| Crystal | Space group | Functional | Calculated band gap [eV] |
|---|---|---|---|
| MgN₄OSc₄ | I4/m, no. 87 | HSE06 | 1.8 |
| GeS₅V₂ | C2/m, no. 12 | r2SCAN+rVV10 | 0.1 |